Calculated properties

r2SCAN+rVV10 run on Sn₂As₂Se₅ [P3̄m1, no. 164], P-3m1 order with 14% unlike pairs finished: E − E(P3̄m1 order, 29% unlike pairs) = 0.203 meV per atom
PET-OMAD-S (machine-learned potential) run on In₃Ga₂N₅ [C2/m, no. 12] finished: GH = 102.4 GPa, VRH Young's modulus = 258.1 GPa, Poisson's ratio (Voigt–Reuss–Hill average) = 0.260, polycrystalline longitudinal sound velocity = 6.248 km s⁻¹, S-wave velocity of the polycrystalline material = 3.558 km s⁻¹, θD from elastic constants = 523.6 K